tetragonal BaNiZnAs2 [I-4m2] was studied in SevenNet-l3i5 (machine-learned potential), where its lowest optical phonon frequency at Γ (imaginary shown as negative) equals -38.13 cm⁻¹.
Within MACE-MPA-0 (machine-learned potential), cubic Y3AlO [Pm-3m] is found to have an arithmetic mean of the Voigt and Reuss shear moduli of 53.30 GPa, a VRH-averaged elastic modulus E of 128.8 GPa, an elastic constant C11 of 140.6 GPa, an elastic constant C12 of 40.20 GPa, an elastic constant C44 of 55.46 GPa and a ν (Hill average) of 0.208.
Within r²SCAN, trigonal HfMn2Pt9 [P-3m1] is found to have a transverse elastic wave velocity in the polycrystal of 2.268 km s⁻¹ and a Debye temperature ΘD from the average sound velocity of 304.2 K.
cubic ScIrCoGa [F-43m] was studied in HSE06, where its ν (Hill average) equals 0.254, its vL (polycrystal) equals 5.566 km s⁻¹, its transverse elastic wave velocity in the polycrystal equals 3.195 km s⁻¹ and its Debye temperature ΘD from the average sound velocity equals 437.4 K.
Cd2Zn4Se3Te3 [P3m1] was studied in PBE0, where its calculated E_gap equals 1.57 eV.
cubic ordered WGe0.5Si0.5 [Fm-3m] was studied in r²SCAN, where its formation energy from the elements equals 0.38 eV atom⁻¹.
Within SevenNet-l3i5+D3(BJ) (machine-learned potential), rhombohedral ordered In0.8Ga0.2P0.4Sb0.6 [R3m] ((0001) in-plane biaxial strain of +1%) is found to have a lowest optical phonon frequency at Γ (imaginary shown as negative) of 20.86 cm⁻¹.
Within HSE06, rhombohedral Ga2Se2Te [R-3m] ((0001) in-plane biaxial strain of +1%, no out-of-plane cell relaxation) is found to have a calculated E_gap of 0.00 eV.
Within r²SCAN+D3(BJ), rhombohedral C5N4 [R3c] (under an applied pressure of 1.5 GPa) (remark: without LO-TO splitting) is found to have a highest-frequency Γ mode without LO–TO splitting of 2374 cm⁻¹.
Within HSE06, rhombohedral ordered AlP0.4As0.4Sb0.2 [R3m] (under an applied pressure of 6 GPa) is found to have a calculated E_gap of 0.65 eV.
Within r²SCAN, monoclinic ordered Mg0.5Zn0.5S0.75Se0.25 [Pm] (+1.6% uniaxial deformation along [010], cell otherwise fixed) is found to have a lowest optical phonon frequency at Γ (imaginary shown as negative) of 68.43 cm⁻¹, an average electronic part of the relative permittivity of 4.699 and a direction-averaged n(0) of 2.168.
hexagonal KAlSi [P-6m2] was studied in r²SCAN, where its lowest optical phonon frequency at Γ (imaginary shown as negative) equals 103.7 cm⁻¹.
cubic W6SiAs [Pm-3] (at the lattice parameters of V6SiAs) was studied in HSE06, where its calculated E_gap equals 0.00 eV.
rhombohedral BaRh2Cu [R-3m] was studied in PET-OMAD-S (machine-learned potential), where its lowest optical phonon frequency at Γ (imaginary shown as negative) equals 38.22 cm⁻¹.
Within r²SCAN+D3(BJ), rhombohedral ordered Sc0.5Ga0.125Al0.375N [R3m] is found to have a calculated E_gap of 0.60 eV.
Within LDA, CdZnSSe [P3m1] (-0.8% biaxial strain in the (0001) plane) is found to have a strain energy of 1.238 meV/atom and a mean in-plane stress (negative in compression) of -0.979 GPa.